- ScInO3 [R-3]: G0W0@r2SCAN, with spin-orbit coupling where it matters, averaged at 300 K, over all directions direction-averaged hole mass from G0W0 2.35 m0
- GaAl3As4 [P-43m]: G0W0@r2SCAN, with spin-orbit coupling where it matters, averaged at 300 K, over all directions direction-averaged hole mass from G0W0 0.52 m0